compound, system, method, result
rearranged form of bare monoclinic HfO2(001), "recoil ejection of O from the surface, kick along the outward normal to the O atom, which has 4 O-Hf bonds to the surface and lies 2.13 Å below the highest atom, 1.06 nm² cell at 0 K, one trajectory after a recoil of 13.89 eV", r2SCAN molecular dynamics, rise in potential energy 4.23 fs into the simulation 1.29 eV; rise in potential energy 8.79 fs into the simulation 3.44 eV; rise in potential energy 12.97 fs into the simulation 4.74 eV; rise in potential energy 18.6 fs into the simulation 6.44 eV; rise in potential energy 25.14 fs into the simulation 7.69 eV; rise in potential energy 31.26 fs into the simulation 8.51 eV
HBr/Si(100) at a coverage of 6.8 HBr per nm² (starting from the clean p(2×2) buckled-dimer surface), "recoil ejection of H from the surface, outward normal impulse on the hydrogen atom, bound to 1 surface silicon atom and recessed 1.61 Å from the highest atom, recoil energy 4.032 eV, one trajectory in a 1.18 nm² cell at 0 K", r2SCAN molecular dynamics, rise in potential energy 1.96 fs into the simulation 0.28 eV; rise in potential energy 4.07 fs into the simulation 1.15 eV; rise in potential energy 6.18 fs into the simulation 2.31 eV; rise in potential energy 9.93 fs into the simulation 3.33 eV; rise in potential energy 16.17 fs into the simulation 3.64 eV; rise in potential energy 24.35 fs into the simulation 3.68 eV